{"compound": "adsorbed BF3 on CH3-terminated amorphous SiO2, with 4.1 CH3 per nm² bonded to surface Si", "system": "molecularly adsorbed at 0.69 per nm²", "method": "RPBE-D3//r2SCAN+rVV10", "remark": "not checked against measurements; one small patch, and a learned potential made the glass; at best metastable, as a reacted form is lower in r2SCAN+rVV10", "adsorption energy (negative if bound) [eV]": -0.20}
{"compound": "adsorbed TiI4 on amorphous Al2O3 at an OH coverage of 7.2 groups per nm²", "system": "molecularly adsorbed at 0.90 per nm²", "method": "r2SCAN+rVV10", "remark": "not checked against measurements; partly dissociated, with a bond stretched by over 18%; one small patch, and a learned potential made the glass; the surface is metastable, as it has a lower form; a bond of the surface opens", "adsorption energy (negative if bound) [eV]": -1.71}
{"compound": "Mo(CO)6 on Si0.5Ge0.5(100)-(2×1):H, one H on every dimer atom", "system": "molecularly adsorbed at 0.82 per nm²", "method": "RPA@PBEsol//r2SCAN+rVV10", "remark": "not checked against measurements; one random arrangement of the alloy", "adsorption energy (negative if bound) [eV]": -0.37}
{"compound": "AlMe2Cl adsorbed on fluorinated MgO(111), with 13.1 bridging F per nm²", "system": "molecularly adsorbed at 1.09 per nm²", "method": "ωB97M-V//r2SCAN+rVV10", "remark": "not checked against measurements; counts from the monomer, though the vapour can be largely dimers", "adsorption energy (negative if bound) [eV]": -0.49}
{"compound": "BuOH adsorbed on TiN(111), with a full layer of O in the places of the next N, and H on one O in three", "system": "molecularly adsorbed at 1.08 per nm²", "method": "r2SCAN+rVV10", "remark": "not checked against measurements; an idealized termination", "adsorption energy (negative if bound) [eV]": -0.97}
{"compound": "H2 adsorbed on hydroxylated monoclinic ZrO2(-111), with 4.5 bridging OH per nm²", "system": "coverage 0.75 per nm², intact", "method": "ωB97M-V//r2SCAN+rVV10", "remark": "not checked against measurements", "adsorption energy (negative if bound) [eV]": -0.19}
{"compound": "SiH2Cl2 adsorbed on Si(100)-(2×1) with one OH and one H per dimer, all OH on the same side of the row", "system": "molecularly adsorbed at 0.85 per nm²", "method": "RPBE-D3//r2SCAN+rVV10", "remark": "not checked against measurements", "adsorption energy (negative if bound) [eV]": -0.41}
{"compound": "HCl/Ir(111) adsorption system", "method": "rev-vdW-DF2", "remark": "this method missed its lab check", "adsorption energy E_ads (negative = bound) [eV]": -0.27}
{"compound": "RuO4 adsorbed on Ru(0001) precovered with 9.8 O per nm²", "system": "1.02 nm² cell", "method": "r2SCAN+rVV10//rev-vdW-DF2", "remark": "the same calculation in rev-vdW-DF2 missed its lab check on clean surfaces", "adsorption energy E_ads (negative = bound) [eV]": -3.00}
{"compound": "MeSO3H adsorbed on amorphous Si2N2O with 1.7 NH2, 3.4 OH and 3.4 NH per nm²", "system": "molecularly adsorbed at 0.85 per nm²", "method": "rev-vdW-DF2//r2SCAN+rVV10", "remark": "not checked against measurements; one small patch, and a learned potential made the glass; the surface is metastable, as it has a lower form; at best metastable, as a reacted form is lower in r2SCAN+rVV10", "adsorption energy (negative if bound) [eV]": -1.06}
{"compound": "SiMe3(NMe2) adsorbed on chlorinated monoclinic HfO2(-111), with 2.3 terminal Cl and 6.9 bridging Cl per nm²", "system": "molecularly adsorbed at 0.76 per nm²", "method": "HSE06-D3//r2SCAN+rVV10", "remark": "not checked against measurements", "adsorption energy (negative if bound) [eV]": -0.63}
{"compound": "MoF6 adsorbed on a free-standing hexagonal BN monolayer", "system": "molecularly adsorbed at 0.74 per nm²", "method": "r2SCAN+rVV10", "remark": "not checked against measurements", "adsorption energy (negative if bound) [eV]": -0.31}
{"compound": "AlMe3 adsorbed on bare bixbyite In2O3(111)", "system": "molecularly adsorbed at 0.56 per nm²", "method": "r2SCAN+rVV10", "remark": "not checked against measurements; counts from the monomer, though the vapour can be largely dimers; at best metastable, as a reacted form is lower in r2SCAN+rVV10", "adsorption energy (negative if bound) [eV]": -2.45}
{"compound": "InMe3 adsorbed on bare Ti(0001)", "system": "molecularly adsorbed at 0.84 per nm²", "method": "rev-vdW-DF2", "remark": "the same calculation in r2SCAN+rVV10 missed its lab check; the program warned about an electronic state; partly dissociated, with a bond stretched by over 18%; may include a change of the slab's magnetic state; at best metastable, as a reacted form is lower in r2SCAN+rVV10", "adsorption energy (negative if bound) [eV]": -2.60}
{"compound": "C2H6 adsorbate on RuAl(100), Al-terminated", "method": "r2SCAN+rVV10//rev-vdW-DF2", "remark": "the same calculation in rev-vdW-DF2 missed its lab check", "adsorption energy E_ads (negative = bound) [eV]": -0.21, "energy of formation from CH4(g) and H2(g) [eV]": 0.59}
{"compound": "H2O adsorbed on Ge(100)-(2×1), with one OH and one H on each dimer, and every OH on the same side of the row", "system": "coverage 0.78 per nm², intact", "method": "ωB97M-V//r2SCAN+rVV10", "remark": "not checked against measurements", "adsorption energy (negative if bound) [eV]": -0.67}